{"formula": "Sc3Y4S8", "sg": "C2/m, #12", "xc": "r2SCAN", "mean Bader basin volume (Y) [Å³]": 14.4, "mean Bader basin volume (Sc) [Å³]": 11.4, "mean Bader basin volume (S) [Å³]": 27.6}
{"formula": "VNa4O4", "sg": "P-1, #2", "xc": "r2SCAN+U shifted to the HSE06 gap", "refractive index at 589 nm (at 33° from c)": 1.74, "refractive index at 589 nm (at 53° from a)": 1.76, "refractive index at 589 nm (at 37° from a)": 1.78}
{"formula": "Ta3VSe8", "sg": "R-3m", "xc": "r2SCAN+rVV10", "quadrupole coupling size (V) [MHz]": 4.22, "highest NQR line (V) [MHz]": 0.902}
{"formula": "C10H12CdN10O12", "sg": "P-1, #2", "xc": "r2SCAN+rVV10", "elastic constant (C45) [GPa]": 3.0, "elastic constant (C46) [GPa]": -11.0, "elastic constant (C56) [GPa]": -2.5}
{"formula": "Sc5ZnSe4", "sg": "I4/m, #87", "xc": "r2SCAN", "plasma frequency [eV]": 2.61, "rms Fermi velocity [×10⁵ m/s]": 3.99, "resistivity times mean free path [×10⁻¹⁶ Ω m²]": 30.4, "lowest plasma frequency [eV]": 2.51, "highest plasma frequency [eV]": 2.80, "resistivity times mean free path along best axis [×10⁻¹⁶ Ω m²]": 24.7}
{"formula": "Bi2Mg", "sg": "Cmcm, #63", "xc": "r2SCAN+rVV10", "energy of formation [eV per atom]": -0.04}
{"formula": "SrYS2", "sg": "R-3m", "xc": "r2SCAN", "energy of formation [eV per atom]": -2.33}
{"formula": "Co5Y2Ge4", "sg": "Fmmm, #69", "xc": "r2SCAN", "volume [Å³ per atom]": 15.7}
{"formula": "RbZn2In2F7", "sg": "R32", "xc": "r2SCAN shifted to the HSE06 gap", "refractive index at 589 nm (across c)": 2.00, "refractive index at 589 nm (along c)": 1.69}
{"formula": "Er2BaO4", "sg": "Pnma, #62", "xc": "r2SCAN", "mean Bader charge (Ba) [e]": 1.51, "mean Bader charge (Er) [e]": 2.15, "mean Bader charge (O) [e]": -1.45}
{"formula": "AlCsP2Se2S5", "sg": "C2, #5", "xc": "r2SCAN+rVV10", "volume [Å³ per atom]": 26.1}
{"formula": "Sn3SbTe4", "sg": "I4/mmm", "xc": "r2SCAN+rVV10", "reflectance (450 nm) [%]": 75, "reflectance (550 nm) [%]": 73, "reflectance (633 nm) [%]": 78, "reflectance (650 nm) [%]": 77}
{"formula": "Gd(OH)2Cl", "sg": "Pnma", "xc": "r2SCAN+rVV10", "calculated least direct gap [eV]": 4.62}
{"formula": "Ag2Cu9Ca", "sg": "R-3m, #166", "xc": "r2SCAN", "reflectance (450 nm) [%]": 57, "reflectance (550 nm) [%]": 64, "reflectance (633 nm) [%]": 69, "reflectance (650 nm) [%]": 71}
{"formula": "InZnCu2S4", "sg": "I-42m, #121", "xc": "r2SCAN", "colour CIELAB (L*)": 43, "colour CIELAB (a*)": -1, "colour CIELAB (b*)": -14, "colour CIELAB (C*)": 14}
{"formula": "LaBaKF6", "sg": "P-6, #174", "xc": "r2SCAN", "volume [Å³ per atom]": 16.3}